{"compound": "La3MgNi8", "space_group": "R3m", "method": "r²SCAN", "imaginary part of the interband dielectric function at 0.5 eV": 83, "imaginary part of the interband dielectric function at 0.75 eV": 61, "imaginary part of the interband dielectric function at 1 eV": 50, "imaginary part of the interband dielectric function at 1.25 eV": 44, "imaginary part of the interband dielectric function at 1.5 eV": 28, "imaginary part of the interband dielectric function at 2 eV": 23}
{"compound": "Zr2Ni2Sn", "space_group": "Cmmm", "method": "r²SCAN", "imaginary part of the interband dielectric function at 0.5 eV": 44, "imaginary part of the interband dielectric function at 0.75 eV": 37, "imaginary part of the interband dielectric function at 1 eV": 32, "imaginary part of the interband dielectric function at 1.25 eV": 20, "imaginary part of the interband dielectric function at 1.5 eV": 16, "imaginary part of the interband dielectric function at 2 eV": 21}
{"compound": "TmP", "space_group": "Fm-3m", "method": "r²SCAN", "imaginary part of the interband dielectric function at 0.5 eV": 1.1, "imaginary part of the interband dielectric function at 0.75 eV": 0.42, "imaginary part of the interband dielectric function at 1 eV": 6.2, "imaginary part of the interband dielectric function at 1.25 eV": 10, "imaginary part of the interband dielectric function at 1.5 eV": 11, "imaginary part of the interband dielectric function at 2 eV": 10}
{"compound": "ordered ZrZnGa0.5Al0.5", "space_group": "P-6m2", "method": "r²SCAN", "imaginary part of the interband dielectric function at 0.5 eV": 16, "imaginary part of the interband dielectric function at 0.75 eV": 18, "imaginary part of the interband dielectric function at 1 eV": 22, "imaginary part of the interband dielectric function at 1.25 eV": 22, "imaginary part of the interband dielectric function at 1.5 eV": 20, "imaginary part of the interband dielectric function at 2 eV": 19}
{"compound": "ordered CuIn1.5Ga4.5", "space_group": "Immm", "method": "r²SCAN", "imaginary part of the interband dielectric function at 0.5 eV": 218, "imaginary part of the interband dielectric function at 0.75 eV": 130, "imaginary part of the interband dielectric function at 1 eV": 96, "imaginary part of the interband dielectric function at 1.25 eV": 64, "imaginary part of the interband dielectric function at 1.5 eV": 57, "imaginary part of the interband dielectric function at 2 eV": 30}
{"compound": "Y2Cu2Bi", "space_group": "P4/mbm", "method": "r²SCAN", "imaginary part of the interband dielectric function at 3 eV": 16, "imaginary part of the interband dielectric function at 5 eV": 6.2}
{"compound": "Ti3ZnN", "space_group": "P63/mmc", "method": "r²SCAN", "imaginary part of the interband dielectric function at 0.5 eV": 21, "imaginary part of the interband dielectric function at 0.75 eV": 34, "imaginary part of the interband dielectric function at 1 eV": 33, "imaginary part of the interband dielectric function at 1.25 eV": 25, "imaginary part of the interband dielectric function at 1.5 eV": 26, "imaginary part of the interband dielectric function at 2 eV": 25}
{"compound": "YHfCu2Sn2", "space_group": "P-3m1", "method": "r²SCAN", "imaginary part of the interband dielectric function at 0.5 eV": 28, "imaginary part of the interband dielectric function at 0.75 eV": 31, "imaginary part of the interband dielectric function at 1 eV": 26, "imaginary part of the interband dielectric function at 1.25 eV": 18, "imaginary part of the interband dielectric function at 1.5 eV": 15, "imaginary part of the interband dielectric function at 2 eV": 18}
{"compound": "V3Cr2Pd", "space_group": "P4/mmm", "method": "r²SCAN", "imaginary part of the interband dielectric function at 0.5 eV": 91, "imaginary part of the interband dielectric function at 0.75 eV": 62, "imaginary part of the interband dielectric function at 1 eV": 41, "imaginary part of the interband dielectric function at 1.25 eV": 30, "imaginary part of the interband dielectric function at 1.5 eV": 29, "imaginary part of the interband dielectric function at 2 eV": 25}
{"compound": "CuAu8Ge2", "space_group": "C2/m", "method": "r²SCAN", "imaginary part of the interband dielectric function at 3 eV": 11, "imaginary part of the interband dielectric function at 5 eV": 5.7}
{"compound": "Th4SiPTe2", "space_group": "P2/m", "method": "r2SCAN+rVV10", "imaginary part of the interband dielectric function at 3 eV": 8.0, "imaginary part of the interband dielectric function at 5 eV": 12}
{"compound": "BaMgAuAl2", "space_group": "Imm2", "method": "r²SCAN", "imaginary part of the interband dielectric function at 3 eV": 9.7, "imaginary part of the interband dielectric function at 5 eV": 5.4}
{"compound": "ScIr2Ga3", "space_group": "Cmcm", "method": "r²SCAN", "imaginary part of the interband dielectric function at 3 eV": 11, "imaginary part of the interband dielectric function at 5 eV": 9.7}
{"compound": "Ba2Au4InGe3", "space_group": "P-4m2", "method": "r²SCAN", "imaginary part of the interband dielectric function at 0.5 eV": 61, "imaginary part of the interband dielectric function at 0.75 eV": 35, "imaginary part of the interband dielectric function at 1 eV": 26, "imaginary part of the interband dielectric function at 1.25 eV": 19, "imaginary part of the interband dielectric function at 1.5 eV": 21, "imaginary part of the interband dielectric function at 2 eV": 14}
{"compound": "PtHg4", "space_group": "Im-3m", "method": "r²SCAN", "imaginary part of the interband dielectric function at 3 eV": 8.7, "imaginary part of the interband dielectric function at 5 eV": 6.3}
{"compound": "SrMgAuGa2", "space_group": "Imm2", "method": "r²SCAN", "imaginary part of the interband dielectric function at 3 eV": 10, "imaginary part of the interband dielectric function at 5 eV": 4.5}
{"compound": "PrScGe", "space_group": "I4/mmm", "method": "r²SCAN", "imaginary part of the interband dielectric function at 3 eV": 11, "imaginary part of the interband dielectric function at 5 eV": 10}
{"compound": "Zr4CuAl2", "space_group": "I4mm", "method": "r²SCAN", "imaginary part of the interband dielectric function at 3 eV": 14, "imaginary part of the interband dielectric function at 5 eV": 8.8}
{"compound": "AgAu6Sn", "space_group": "Amm2", "method": "r²SCAN", "imaginary part of the interband dielectric function at 3 eV": 7.4, "imaginary part of the interband dielectric function at 5 eV": 5.1}
{"compound": "ScZr2GaC", "space_group": "P4/mmm", "method": "r²SCAN", "imaginary part of the interband dielectric function at 3 eV": 21, "imaginary part of the interband dielectric function at 5 eV": 11}
{"compound": "La3Mg4", "space_group": "I4/mmm", "method": "r²SCAN", "imaginary part of the interband dielectric function at 0.5 eV": 58, "imaginary part of the interband dielectric function at 0.75 eV": 55, "imaginary part of the interband dielectric function at 1 eV": 43, "imaginary part of the interband dielectric function at 1.25 eV": 34, "imaginary part of the interband dielectric function at 1.5 eV": 29, "imaginary part of the interband dielectric function at 2 eV": 20}
{"compound": "Nb5MoSb2", "space_group": "P-4m2", "method": "r²SCAN", "imaginary part of the interband dielectric function at 3 eV": 24, "imaginary part of the interband dielectric function at 5 eV": 10}
{"compound": "Ni2HfGa", "space_group": "P63/mmc", "method": "r²SCAN", "imaginary part of the interband dielectric function at 3 eV": 14, "imaginary part of the interband dielectric function at 5 eV": 10}
{"compound": "BaMgAu5Si2", "space_group": "P4/mmm", "method": "r²SCAN", "imaginary part of the interband dielectric function at 0.5 eV": 38, "imaginary part of the interband dielectric function at 0.75 eV": 21, "imaginary part of the interband dielectric function at 1 eV": 21, "imaginary part of the interband dielectric function at 1.25 eV": 21, "imaginary part of the interband dielectric function at 1.5 eV": 29, "imaginary part of the interband dielectric function at 2 eV": 14}
{"compound": "MgPd2Au8", "space_group": "Immm", "method": "r²SCAN", "imaginary part of the interband dielectric function at 0.5 eV": 61, "imaginary part of the interband dielectric function at 0.75 eV": 31, "imaginary part of the interband dielectric function at 1 eV": 24, "imaginary part of the interband dielectric function at 1.25 eV": 16, "imaginary part of the interband dielectric function at 1.5 eV": 13, "imaginary part of the interband dielectric function at 2 eV": 12}
{"compound": "LaYPS", "space_group": "R3m", "method": "r²SCAN", "imaginary part of the interband dielectric function at 3 eV": 5.4, "imaginary part of the interband dielectric function at 5 eV": 7.5}
{"compound": "PrCo2B2C", "space_group": "I4/mmm", "method": "r²SCAN", "imaginary part of the interband dielectric function at 0.5 eV": 18, "imaginary part of the interband dielectric function at 0.75 eV": 33, "imaginary part of the interband dielectric function at 1 eV": 30, "imaginary part of the interband dielectric function at 1.25 eV": 31, "imaginary part of the interband dielectric function at 1.5 eV": 29, "imaginary part of the interband dielectric function at 2 eV": 23}
{"compound": "Ti2IrPt", "space_group": "P4/mmm", "method": "r²SCAN", "imaginary part of the interband dielectric function at 0.5 eV": 33, "imaginary part of the interband dielectric function at 0.75 eV": 16, "imaginary part of the interband dielectric function at 1 eV": 21, "imaginary part of the interband dielectric function at 1.25 eV": 17, "imaginary part of the interband dielectric function at 1.5 eV": 23, "imaginary part of the interband dielectric function at 2 eV": 32}
{"compound": "La2Rh3PtSn4", "space_group": "P-4m2", "method": "r²SCAN", "imaginary part of the interband dielectric function at 0.5 eV": 79, "imaginary part of the interband dielectric function at 0.75 eV": 44, "imaginary part of the interband dielectric function at 1 eV": 27, "imaginary part of the interband dielectric function at 1.25 eV": 18, "imaginary part of the interband dielectric function at 1.5 eV": 11, "imaginary part of the interband dielectric function at 2 eV": 12}
{"compound": "Ba2Pd4Zn3Sn", "space_group": "P-4m2", "method": "r²SCAN", "imaginary part of the interband dielectric function at 3 eV": 6.7, "imaginary part of the interband dielectric function at 5 eV": 4.1}
{"compound": "MoNiRu", "space_group": "P21/m", "method": "r²SCAN", "imaginary part of the interband dielectric function at 3 eV": 31, "imaginary part of the interband dielectric function at 5 eV": 11}
{"compound": "BaNi4As3", "space_group": "P4/mmm", "method": "r²SCAN", "imaginary part of the interband dielectric function at 3 eV": 6.5, "imaginary part of the interband dielectric function at 5 eV": 6.4}